Calculated properties

Q: What does r2SCAN+rVV10 give for orthorhombic K₂TlCaBr₅ (Cmc2₁)?
A: The Tl-site Vzz is -15.0 ×10²¹ V/m², the Tl-site field-gradient asymmetry parameter is 0.22, the Ca-site Vzz is 0.99 ×10²¹ V/m², the Ca-site field-gradient asymmetry parameter is 0.75, the magnitude of CQ(Ca) is 0.976 MHz and the maximum calcium nuclear quadrupole resonance (NQR) frequency is 0.197 MHz.

Q: What does r2SCAN+rVV10 shifted to the HSE06 gap give for orthorhombic BeBrCl (Ima2)?
A: The direct optical absorption onset E_onset at 1 μm⁻¹ is 7.24 eV, the calculated absorption threshold measured from the band-gap energy is 0.20 eV, the direct optical absorption onset E_onset at 10 μm⁻¹ is 7.73 eV, the absorption coefficient at 589 nm from direct transitions is 0.00 per μm and the ideal PCE at 0.5 μm absorber thickness (direct transitions only) is 0.0 %.

Task: estimate the r²SCAN result for tetragonal Pt₄Cu₃Al (I4/mmm).
Answer: Pt 5d PDOS per atom integrated over occupied states 9.1, mean energy of the filled platinum 5d states measured from the Fermi level -3.33 eV, Cu 3d PDOS per atom integrated over occupied states 9.7, mean energy of the filled copper 3d states measured from the Fermi level -2.44 eV, Al 3p PDOS per atom integrated over occupied states 2.2 and mean energy of the filled aluminum 3p states measured from the Fermi level -4.86 eV

Task: estimate the r²SCAN result for hexagonal LaAuGe (P6̄m2).
Answer: wavelength at the reflectance minimum 630 nm and dip reflectance 38 %

Q: What does r2SCAN+rVV10 give for hexagonal La₂NiBeI (P6̄m2)?
A: The calculated band gap is 0.0 eV.

Q: What does r²SCAN give for triclinic zinc orthoborate (P1̄)?
A: The energy separation between the two highest valence bands is 0.05 eV.

Task: estimate the r2SCAN+rVV10 result for monoclinic C₁₂H₁₂Cu₂N₈ (P2₁/c).
Answer: ⟨q_Bader⟩(Cu) 0.82 e, ⟨q_Bader⟩(C) 0.75 e, ⟨q_Bader⟩(N) -1.42 e and ⟨q_Bader⟩(H) 0.05 e

Task: estimate the r2SCAN+rVV10 result for rhombohedral Ga₄Bi₃As (R3m).
Answer: optical dielectric constant (real part, 633 nm) 9.5 and ε2 at 633 nm 14

Task: estimate the HSE06 result for triclinic C₂₀H₁₆N₆O₈S₂ (P1̄).
Answer: calculated direct band gap 2.25 eV and calculated fundamental gap including spin–orbit effects 2.25 eV

Task: estimate the r²SCAN result for the 119Sn Mössbauer parameters of cubic AuInSn (F4̄3m).
Answer: Sn IS vs. CaSnO₃ or SnO₂ 2.41 mm/s and ΔEQ(Sn) 0.00 mm/s

Task: estimate the r²SCAN result for β-zirconium oxide phosphate.
Answer: n-type DOS effective mass 6.9 m_e, conduction band effective density of states Nc at 300 K 4.6e+20 cm⁻³, splitting between the lowest and second-lowest conduction bands 0.00 eV, hole effective mass 3.9 m_e, hole density-of-states effective mass 5.9 m_e and effective density of states for holes at T = 300 K 3.6e+20 cm⁻³

Q: What does r²SCAN give for TmFe6Ga6 (Immm)?
A: The ΔEf is -0.3 eV per atom.

Task: estimate the r2SCAN+rVV10 result for orthorhombic BaCaCdSb₂ (Cmc2₁).
Answer: single-crystal elastic constant C44 17.6 GPa, single-crystal elastic constant C55 24.9 GPa and single-crystal elastic constant C66 38.3 GPa

Q: What does r²SCAN give for orthorhombic Y₃Zn₃Si (Imm2)?
A: The net magnetization is 0.1 Bohr magnetons per atom.

Q: What does HSE06 give for monoclinic InUCl₄ (C2/c)?
A: The calculated direct band gap is 2.88 eV.

Q: What does r²SCAN give for monoclinic zinc orthoarsenite (P2₁/c)?
A: The O 2p PDOS per atom integrated over occupied states is 5.2 and the centroid of the occupied O 2p PDOS (E_VBM = 0) is -3.22 eV.